Crystal, Space group, Case, Functional, Remark, Result, observed
TaP, I41md, "(110) surface, 4.7 Å film", GGA-PBEsol, -, vacuum work function 4.66 eV, -
HfTiN, No. 65, -, MACE-MPA-0 (machine-learned potential), -, K_0 210 GPa, -
(10-10) B4 magnesium sulphide surface, -, 7.0-Å-thick slab, WC, -, conduction band minimum below the vacuum level 3.31 eV, -
Zr2NbCN2, Imm2, "(010) surface, 9.1 Å film", DFT-LDA, doubtful: it includes the strain energy of another functional's geometry, γ_surf 1.78 J/m2, -
(10-10) Cs5RbCl6 surface, No. 164, 12.6-Å-thick slab, GGA-PBEsol, -, calculated E_gap 3.29 eV, -
(11-20) MgHg2S2Se surface, No. 156, 4.2-Å-thick slab, GGA-PBE, -, conduction band minimum below the vacuum level 3.47 eV, -
(010) MgSn2O3 surface, No. 11, 6.0-Å-thick slab, GGA-PBE, -, average nearest-neighbor distance ⟨d_NN⟩ 2.069 Å; geometric slab thickness excluding atomic radii 4.161 Å; smallest interatomic separation 1.951 Å, -
Cd6MgHg5S6Te6, No. 157, -, PET-OMat-S+D3(BJ) (machine-learned potential), -, formation energy per atom -0.36 eV per atom, -
rock-salt lithium chloride, -, -, GGA-PBE, -, static dielectric constant ε_0 14.8, "static permittivity 12 (NaCl type, infrared reflectivity oscillator fit)"
(100) ordered HgSe0.4Te0.6 surface, No. 44, 9.2-Å-thick slab, GGA-PBE, -, IP 5.14 eV, -
zinc-blende Si0.5Ge0.5, No. 216, -, PET-OMAD-S (machine-learned potential), -, cell volume per atom 21.2 Å^3/atom, -
Cd3Mn2Te5, No. 8, "substitutional bismuth impurity at the tellurium site (site 3 of 5), 1-in-15 replacement", GGA-PBE, -, net spin magnetization integrated over the cell 29 Bohr magnetons; highest spin moment of any atom 4.322 Bohr magnetons, -
PtPdCo2SiGe3, Pm, -, MACE-MPA-0 (machine-learned potential), -, "isotropic shear modulus μ (Hill approximation) 60.90 GPa; Young's modulus (Voigt–Reuss–Hill average) 160.8 GPa; frequency of the highest optical mode at Γ in the computed cell 305.8 cm⁻¹; energy of mixing ΔE_mix (reference states: PtPdCo2Si4 and PtPdCo2Ge4, both in space group Pm) 9.794 meV atom⁻¹", -
Ti2N2ClBr, -, "neutral chlorine-on-bromine antisite defect in a sheet, 24-atom cell, μ_i = μ_i(pure element)", GGA-PBE, -, formation enthalpy -0.42 eV, -
(001) rutile germanium oxide surface, No. 136, 4.3-Å-thick slab, GGA-PBE, -, conduction band minimum below the vacuum level 6.24 eV, -
In2Al2P3As, No. 6, "neutral aluminum vacancy (next to 1 As and 3 P), 32-atom cell, μ_i = μ_i(pure element)", SevenNet-l3i5 (machine-learned potential), -, formation enthalpy 2.38 eV, -
Pb4S2SeTe, No. 10, -, GGA-PBE, -, K_0 47 GPa, -
Hf2Ni2Sn, P4/mbm, -, GGA-PBE, -, formation energy per atom -0.57 eV per atom, -
(100) CaAg surface, No. 63, 8.2-Å-thick slab, r²SCAN, -, average DOS within approximately ±0.2 eV of the Fermi level 0.622 states/eV per atom, -
2H-WSSe, No. 186, "two-dimensional crystal, 1L", HSE06@PBE, doubtful, conduction band minimum below the vacuum level 3.00 eV, -
NbIr3, -, "slab model of the (111) surface, ca. 9 Å thick, outermost iridium exchanged for rhodium", GGA-PBE, -, vacuum work function 4.90 eV, -
CoSBr, -, two-dimensional crystal, GGA-PBEsol, -, average DOS within approximately ±0.4 eV of the Fermi level 0.393 states/eV per atom, -
4H-tin(IV) sulfide, -, "two-dimensional crystal, 1L", PBE+D3(BJ), -, IP 6.76 eV, "SnS2 (P-3m1): ionisation energy 6.44 eV (single crystal, 300 K, slight surface contamination, possible band bending, XPS)"
LaOH, No. 129, "substitutional nitrogen impurity at the oxygen site, 1-in-8 replacement", SevenNet-l3i5 (machine-learned potential), -, substitution energy 4.52 eV, -
theta-Al2Cu, I4/mcm, "neutral Al-on-Cu antisite, 24-atom cell", MS2, -, average DOS within approximately ±0.4 eV of the Fermi level 0.302 states/eV per atom, -
NiFe, -, "(101) film, about 10 Å thick ({111} on the underlying cubic axes)", GGA-PBE, -, lattice parameter a 2.510 Å; b 4.374 Å; average nearest-neighbor distance ⟨d_NN⟩ 2.483 Å; distance between the outermost atomic planes 8.193 Å, -
(010) InAlB2Sb4 surface, No. 8, 10.1-Å-thick slab, PBE+D3(BJ), -, conduction band minimum below the vacuum level 4.36 eV, -
(100) PtNiSi2 surface, No. 31, 3.5-Å-thick slab, GGA-PBE, -, average nearest-neighbor distance ⟨d_NN⟩ 2.246 Å; geometric slab thickness excluding atomic radii 1.789 Å; smallest interatomic separation 2.199 Å, -
Sc4InN5, Immm, -, GGA-PBEsol, doubtful, static dielectric constant ε_0 47.2, -
Sn3Si, I-42d, "(110) surface, 11.2 Å film", DFT-LDA, -, vacuum work function 4.60 eV, -
ZnSnAsP, No. 9, -, r²SCAN, -, effective mass of electrons 0.06 mₑ, -
Co, Fm-3m, "(111) surface, 16.2 Å film", GGA-PBE, -, average DOS within approximately ±0.2 eV of the Fermi level 1.063 states/eV per atom; spin polarization near the Fermi level -71.65 %; highest spin moment of any atom 1.733 Bohr magnetons, -